amorphous InGaZnO4 of low density (5.24 g/cm³), 24 Ga atoms, defect-free, quenched sample 1 / r2SCAN (remark: such values missed their lab check; a learned potential made the glass) / mean size of the quadrupole coupling C_Q of ⁷¹Ga (over all): 16.2 MHz / mean size of the quadrupole coupling C_Q of ⁷¹Ga (over the 20 bonded to 4 O): 16.3 MHz / mean size of the quadrupole coupling C_Q of ⁷¹Ga (over the 4 bonded to 5 O): 15.5 MHz